Computed values

[DFT-HSE06] rhombohedral CrAuS2 [R-3m, #166], -1% equibiaxial strain in (10-10): ω_max(Γ) of the simulation cell = 449.4 cm⁻¹, highest spin magnetic moment among all atomic sites = 2.953 μB, E_strain = 2.818 meV atom⁻¹, half-trace of the in-plane stress tensor (compression negative) = -2.349 GPa
[PET-OMat-S (machine-learned potential)] orthorhombic RhMnCaAs2 [F222, #22]: ω_max(Γ) of the simulation cell = 279.9 cm⁻¹
[DFT-PBEsol] monoclinic InGeScTe3 [C2, #5]: ω_max(Γ) of the simulation cell = 216.3 cm⁻¹
[DFT-PBEsol] orthorhombic PbSn4S2Se3 [Imm2, #44] (remark: doubtful: differences from other cells or methods may come from unequal k-meshes, smearings or other settings): ω_max(Γ) of the simulation cell = 191.7 cm⁻¹
[DFT-r2SCAN] monoclinic Ti2ScLuO7 [C2, #5]: ω_max(Γ) of the simulation cell = 865.9 cm⁻¹, energy relative to the composition-weighted average of Lu2Ti2O7 and Sc2Ti2O7 in their C2/m forms = 2.226 meV atom⁻¹
[DFT-PBEsol] triclinic Hg2Mg4Te5S [P1, #1]: ω_max(Γ) of the simulation cell = 320.7 cm⁻¹, energy relative to the composition-weighted average of Mg2HgTe3 and Mg2HgS3 in their Cc forms = 27.96 meV atom⁻¹
[DFT-HSE06] orthorhombic MgCa4Te5 [Immm, #71]: ω_max(Γ) of the simulation cell = 215.1 cm⁻¹
[SevenNet-l3i5 (machine-learned potential)] monoclinic NiMg2 [C2/m, #12]: ω_max(Γ) of the simulation cell = 280.0 cm⁻¹
[DFT-HSE06] GeSe2 [Pbcn]: ω_max(Γ) of the simulation cell = 265.9 cm⁻¹
[DFT-HSE06] AgInSnTe2Se2 [P1]: ω_max(Γ) of the simulation cell = 225.7 cm⁻¹, energy relative to the composition-weighted average of AgInSnTe4 and AgInSnSe4 in their I-4 forms = 5.937 meV atom⁻¹
[DFT (LDA)] orthorhombic Sn2SiGe [Imm2, #44]: ω_max(Γ) of the simulation cell = 367.0 cm⁻¹
[DFT-r2SCAN] monoclinic In3TlK2Br6 [C2, #5]: ω_max(Γ) of the simulation cell = 126.8 cm⁻¹, energy relative to the composition-weighted average of KTl2Br3 and KIn2Br3 in their Immm forms = 0.054 meV atom⁻¹
[SevenNet-l3i5 (machine-learned potential)] trigonal ReVP2 [P-3m1, #164]: ω_max(Γ) of the simulation cell = 442.9 cm⁻¹
[DFT-HSE06] orthorhombic PbCsBr2Cl [Cmc2_1, #36]: ω_max(Γ) of the simulation cell = 154.4 cm⁻¹, energy relative to the composition-weighted average of CsPbBr3 and CsPbCl3 in their Cmcm forms = 6.202 meV atom⁻¹
[PET-MAD-S 1.6 (machine-learned potential)] monoclinic Ta6Zr3BC2 [C2/m, #12]: ω_max(Γ) of the simulation cell = 732.2 cm⁻¹, energy relative to the composition-weighted average of ZrTa2C and ZrTa2B in their Cmmm forms = -3.958 meV atom⁻¹
[DFT-HSE06] hexagonal RbCl [P6_3/mmc, #194]: ω_max(Γ) of the simulation cell = 143.2 cm⁻¹
[MACE-MPA-0 (machine-learned potential)] cubic Sn3GeTe4 [Pm-3m, #221]: ω_max(Γ) of the simulation cell = 84.26 cm⁻¹
[r2SCAN+D3(BJ)] Sb2Te2S [C2/m]: ω_max(Γ) of the simulation cell = 209.1 cm⁻¹
[DFT-r2SCAN] monoclinic Cd2KCsAs2 [C2/m, #12]: ω_max(Γ) of the simulation cell = 200.0 cm⁻¹
[DFT-r2SCAN] triclinic SiGe3O8 [P1, #1]: ω_max(Γ) of the simulation cell = 1068 cm⁻¹, energy relative to the composition-weighted average of GeO2 and SiO2 in their Ama2 forms = 6.389 meV atom⁻¹
[PBEsol+U] cubic TiAg3LiS4 [P-43m, #215]: ω_max(Γ) of the simulation cell = 360.9 cm⁻¹, isotropic Poisson ratio (VRH) = 0.345, longitudinal sound velocity vl (polycrystalline) = 3.597 km s⁻¹, speed of sound (shear waves, polycrystal) = 1.749 km s⁻¹, elastic Debye temperature θD = 207.6 K
[MACE-MPA-0 (machine-learned potential)] rhombohedral Ba3GeS2O3 [R3m, #160]: ω_max(Γ) of the simulation cell = 636.8 cm⁻¹
[DFT-r2SCAN] monoclinic Tl2KRbS2 [Pm, #6]: ω_max(Γ) of the simulation cell = 222.0 cm⁻¹, energy relative to the composition-weighted average of RbTlS and KTlS in their P3m1 forms = 0.832 meV atom⁻¹
[DFT-r2SCAN] Sn3Si [P-4m2]: ω_max(Γ) of the simulation cell = 321.8 cm⁻¹, mixing energy relative to Si and Sn in the Fd-3m structure = 110.9 meV atom⁻¹